ordered Cs0.5Rb0.5CdSb0.5P0.5 (P-3m1); r2SCAN; formation enthalpy -0.4 eV per atom
InSbSe2Te (P3m1); RPA@r2SCAN; formation enthalpy -0.4 eV per atom
Mg2Sc2Pt3 (R-3m); LAK (remark: doubtful: it includes the strain energy of another functional's geometry); formation enthalpy -1.1 eV per atom
GaIn4AsBi4 (R3m); r2SCAN; formation enthalpy -0.1 eV per atom
NbRh4Al5 (P4/mmm); rSCAN (remark: doubtful: it includes the strain energy of another functional's geometry); formation enthalpy -1.0 eV per atom
ordered Cd0.2Hg0.8Se (I-4); LDA (remark: doubtful: it includes the strain energy of another functional's geometry); formation enthalpy -0.3 eV per atom
ordered In0.5Al0.5Se0.25S0.75 (C2/m); r2SCAN (remark: doubtful: it includes the strain energy of another functional's geometry); formation enthalpy -0.9 eV per atom
VMoP2 (P3m1); PBEsol; formation enthalpy -0.8 eV per atom
ordered BaIrAl3.5Ga0.5 (P2/m); MACE-MPA-0 (machine-learned potential); formation enthalpy -0.5 eV per atom
InAl4P4N (Imm2); SOGGA11; formation enthalpy -0.6 eV per atom
Pt5PdSe12 (C2/m); rev-vdW-DF2; formation enthalpy -0.3 eV per atom
YCuSnS3 (P21/m); LDA (remark: doubtful: it includes the strain energy of another functional's geometry); formation enthalpy -1.2 eV per atom
TiMn2In (P4/mmm); RPA@PBEsol (remark: doubtful: it includes the strain energy of another functional's geometry); formation enthalpy -0.1 eV per atom
Li8Si (I4/mmm); vdW-DF (remark: doubtful: it includes the strain energy of another functional's geometry); formation enthalpy -0.1 eV per atom
Sb2Se2Te (R3m); LDA; formation enthalpy -0.2 eV per atom
Cu2CoTiSe4 (I-42m); PET-OMat-S (machine-learned potential); formation enthalpy -0.4 eV per atom
Pb3S2Te (P-3m1), P-3m1 order with 17% unlike pairs; r2SCAN; formation enthalpy -0.6 eV per atom
NbSn2SSe5 (P3m1); SCAN+rVV10 (remark: doubtful: it includes the strain energy of another functional's geometry); formation enthalpy -0.5 eV per atom
Co5Mo3 (P4/mmm); r2SCAN (remark: not the ground state); formation enthalpy 0.2 eV per atom
PbLaN (P4/nmm); PBEsol; formation enthalpy -0.8 eV per atom
Co6PdNi (Pmm2); PET-OMat-S (machine-learned potential); formation enthalpy 0.0 eV per atom
Sr2IrRhZn4 (Amm2); r2SCAN; formation enthalpy -0.4 eV per atom
PtCu6Pb (P-6m2); WC (remark: doubtful: it includes the strain energy of another functional's geometry); formation enthalpy 0.1 eV per atom
MgKCl3 (R-3); PBEsol; formation enthalpy -1.9 eV per atom
BaCu2BiSb (Pmmn); N12 (remark: doubtful: it includes the strain energy of another functional's geometry); formation enthalpy -0.4 eV per atom
TaMo2Si2C5 (P3m1); r2SCAN; formation enthalpy 0.1 eV per atom
VPdPt (Fmm2); HSE06 (remark: doubtful: it includes the strain energy of another functional's geometry); formation enthalpy -0.5 eV per atom
In2GaAs3 (C2/m); PBEsol; formation enthalpy 0.0 eV per atom
PdAuIn4 (P4/mmm); PBEsol; formation enthalpy -0.3 eV per atom
Ta3Nb4C2N5 (R3m); PBEsol; formation enthalpy -1.0 eV per atom
Pt3S4 (C2/m); SCAN+rVV10; formation enthalpy -0.3 eV per atom
TaNbPt (Fmmm); r2SCAN-L (remark: doubtful: it includes the strain energy of another functional's geometry); formation enthalpy -0.4 eV per atom